DFT results

Task: estimate the r²SCAN result for Al3GaN4 (Cm).
Answer: Al–neighbour distance averaged over the 4 closest atoms 1.894 Å and Ga–neighbour distance averaged over the 4 closest atoms 1.942 Å

Task: estimate the r²SCAN result for BaAlGaO4 (No. 9).
Answer: Al–neighbour distance averaged over the 4 closest atoms 1.755 Å and Ga–neighbour distance averaged over the 4 closest atoms 1.835 Å

Q: What does PBEsol give for ordered In0.5Al0.5S (No. 5)?
A: The Al–neighbour distance averaged over the 4 closest atoms is 2.265 Å.

Task: estimate the r²SCAN result for Ga2Al5InN8 (Pm).
Answer: Al–neighbour distance averaged over the 4 closest atoms 1.901 Å and In–neighbour distance averaged over the 4 closest atoms 2.121 Å